Calculated properties

compound & system & method & remark & electric quadrupole coupling constant C_Q of the O-17 nucleus [MHz] & quadrupolar asymmetry parameter η$_{Q}$ \\
\hline
InGaZnO$_{4}$ in the amorphous state & O atom (bonded to 2 In and 1 Ga; 3.43 Å from the defect) at an O vacancy holding one H (charge -1; as H on metal; the missing O was bonded to 2 Ga and 1 Zn; nearest metals In at 2.0 Å, In at 2.1 Å, In at 2.4 Å, Ga at 2.8 Å and Ga at 3.5 Å) & DFT-r2SCAN & such values missed their lab check; a learned potential made the glass; it may ionize in a larger cell; metals trap two of the electrons, and in HSE06 such forms are almost never as stable as charge +1 & 5.44 & 0.43 \\